When NaBeBN₂ (Fmmm, no. 69) is calculated with r2SCAN meta-GGA, the E_form is -1.03 eV atom⁻¹.

We ran B3LYP on KNbN₂ (I-42d, no. 122) and found that its E_form is -1.00 eV atom⁻¹.

We ran DFT (PBE) on MgPt₄In₄ (R-3m, no. 166) and found that its E_form is -0.52 eV atom⁻¹.

When KLiSeO4 (Cc) is calculated with r2SCAN meta-GGA, the net magnetic moment μ is 0.00 μB/atom.

When BeWN2 (P63mc) is calculated with DD-r2SCANH with spin-orbit coupling, the theoretical bandgap is 1.75 eV.

We ran rev-vdW-DF2 on In₃Nb₂MoS₆ (P-62m, no. 189) and found that its ρ_calc is 5.48 g/cm³ and its electronic DOS g(EF) is 0.26 per eV per atom.

We ran r2SCAN meta-GGA on Th₂SiO₆ (C2, no. 5) and found that its ε_inf is 4.00.

We ran r2SCAN, harmonic on Ti₂IrCuSn₂ (I-42d, no. 122) (element: Sn) and found that its RMS displacement of Sn along one axis at 298 K (r2SCAN) is 0.069 Å.

When AcScSe₂ (R3m, no. 160) is calculated with r2SCAN meta-GGA, the ρ_calc is 6.87 g/cm³, the cohesive energy Ec is 5.06 eV atom⁻¹ and the electronic DOS g(EF) is 0.409 per eV per atom.

We ran DFT (PBEsol) on La₆InAl (P4/mmm, no. 123) and found that its logarithmically averaged phonon energy ħω_log is 7.2 meV, its London penetration depth λL in the clean limit is 82 nm, its clean-limit coherence length is 13 nm, its superconducting gap variation over the Fermi surface is 20 % and its λ⟨ω²⟩ is 115 meV².

We ran r2SCAN meta-GGA on MoS₄ (R-3, no. 148) and found that its hyperbolic window width ΔE is 0.00 eV, its C* (CIE L*C*h) is 8, its CIE L* is 49, its colour coordinate a* is 7, its CIELAB yellow-blue coordinate b* is 3 and its minimum principal-axis plasma energy ħω_p,min is 0.02 eV.

We ran r2SCAN+rVV10 with independent particles and HSE06's gap, at long wavelengths on NaBa2CuO4 (I4/mmm) and found that its long-wavelength birefringence in the independent-particle approximation is 0.229 and its zero-frequency IPA refractive index n(0) is 2.03.

When CaAuSn (F-43m) is calculated with r2SCAN meta-GGA, the E_form is -0.71 eV atom⁻¹.

We ran r2SCAN meta-GGA on Cs2Te (Pnma) and found that its theoretical bandgap is 2.29 eV. Experiment gives it a band gap of 3.3 eV.

We ran DFT-LDA on Li2PbBi (Fm-3m) (compare: mixture) and found that its V0 (LDA) is 21.47 A^3/atom and its LDA formation energy is -0.391 eV atom⁻¹.

We ran linear response in PBEsol on K₂GaPb₆ (P-3m1, no. 164) and found that its electron-phonon coupling constant λ is 1.20.